DFT results

Task: estimate the DFT (r2SCAN) result for ordered K₀.₅Na₀.₅ (Pm3̄m) (remark: doubtful: it includes the strain energy of another functional's geometry).
Answer: energy of mixing from Na and K in the Im-3m structure 23.92 meV/atom

Task: estimate the PW91 result for ordered K₀.₂₅Na₀.₇₅ (Fm3̄m) (remark: doubtful: it includes the strain energy of another functional's geometry).
Answer: energy of mixing from Na and K in the Im-3m structure 20.98 meV/atom